## ScCrBr6 (P-31c)
r2SCAN+U+rVV10 results
electron mass (in the ab plane): 15 m_e

## CaMo$_3$(BO$_3$)$_4$ (C2)
r2SCAN+U results
electron mass (along b): 4.7 m_e
electron mass (along a): 5.2 m_e

## RbCuO (I4/mmm)
DFT-r2SCAN results
electron mass (in the ab plane): 0.40 m_e
electron mass (along c): 2.6 m_e

## ErMoO$_4$Br (P$\bar{1}$)
DFT-r2SCAN results
electron mass (at 14° from [1−11]): 1.6 m_e
electron mass (at 16° from [110]): 2.1 m_e
electron mass (at 14° from [011]): 2.4 m_e